First-principles data

rhombohedral LiFePb2O6 (lithium iron lead oxide) (#146), neutral antisite Pb on the Fe sublattice (Pb_Fe), 40-atom cell by LDA -> mean density of states in a window of roughly ±0.4 eV centred on EF 0.260 states/eV per atom, spin polarisation in the vicinity of the Fermi level -54.40 %, cell spin magnetic moment 3.434 Bohr magnetons, maximum local spin moment 1.237 Bohr magnetons
rutile manganese(IV) oxide, substitutional Cr on the Mn site (Cr_Mn), 1 in 8 by r2SCAN -> mean density of states in a window of roughly ±0.4 eV centred on EF 0.085 states/eV per atom, spin polarisation in the vicinity of the Fermi level -69.95 %, cell spin magnetic moment 1 Bohr magnetons, maximum local spin moment 2.394 Bohr magnetons
trigonal V2Nb3C2N3 (#156), neutral Nb vacancy (Vac_Nb) (site 3 of 3), 40-atom cell by HISS -> mean density of states in a window of roughly ±0.4 eV centred on EF 0.269 states/eV per atom
NbW3S6Se2 (P3m1), Cl substituting for Se (site 2 of 2), 1 in 8 by HSE06+D3(BJ) -> mean density of states in a window of roughly ±0.4 eV centred on EF 0.223 states/eV per atom
orthorhombic NbMoSn2S8 (niobium molybdenum tin sulfide) (#25) by HSE06 -> mean density of states in a window of roughly ±0.4 eV centred on EF 0.275 states/eV per atom
tetragonal Pd2CuSn intermetallic (#123), neutral Pd vacancy (V_Pd) (next to 4 Cu, 4 Pd and 4 Sn), 32-atom cell by HSE06 -> mean density of states in a window of roughly ±0.4 eV centred on EF 0.375 states/eV per atom
YbCd2 (P63/mmc), neutral Cd vacancy (12-fold site), 36-atom cell by PBEsol -> mean density of states in a window of roughly ±0.4 eV centred on EF 3.623 states/eV per atom
trigonal SnPt4Se10 (tin platinum selenide) (#164), substitutional S on the Se site (S_Se) (site 5 of 5), 10% S by r²SCAN+D3(BJ) -> mean density of states in a window of roughly ±0.4 eV centred on EF 0.154 states/eV per atom
orthorhombic Ti3Co2RuSi3 (titanium cobalt ruthenium silicide) (#38) by r2SCAN (remark: doubtful: the average over energy may be far from the value at the Fermi level itself, and can even change the other way) -> mean density of states in a window of roughly ±0.4 eV centred on EF 0.578 states/eV per atom
tetragonal NbSi7C8 (#115) by r2SCAN -> mean density of states in a window of roughly ±0.4 eV centred on EF 0.264 states/eV per atom
rhombohedral ordered SnSi2.5Ge0.5C3 (#160), substitutional B on the C site (B_C) (site 4 of 6), 1 in 18 by LDA -> mean density of states in a window of roughly ±0.4 eV centred on EF 0.064 states/eV per atom
trigonal Fe4Co intermetallic (#164), substitutional Ni on the Fe site (Ni_Fe) (site 3 of 4), 12.5% Ni by PBEsol (remark: doubtful) -> mean density of states in a window of roughly ±0.4 eV centred on EF 1.341 states/eV per atom, spin polarisation in the vicinity of the Fermi level -4.28 %, cell spin magnetic moment 1.641 Bohr magnetons, maximum local spin moment 1.419 Bohr magnetons
cubic PtZn7 intermetallic (#225), neutral antisite Zn on the Pt sublattice (Zn_Pt), 32-atom cell by PBEsol -> mean density of states in a window of roughly ±0.4 eV centred on EF 0.301 states/eV per atom
cubic Ca3Ru4Ge4 (calcium ruthenium germanide) (#217), neutral antisite Ge on the Ca sublattice (Ge_Ca), 44-atom cell by LDA -> mean density of states in a window of roughly ±0.4 eV centred on EF 0.549 states/eV per atom
Ba3Sr3Ca (P63/m) by HISS -> mean density of states in a window of roughly ±0.4 eV centred on EF 1.197 states/eV per atom
tetragonal Pd6CuSn2 intermetallic (#136), substitutional In on the Pd site (In_Pd) (13-fold site), 1 in 24 by HSE06 -> mean density of states in a window of roughly ±0.4 eV centred on EF 0.324 states/eV per atom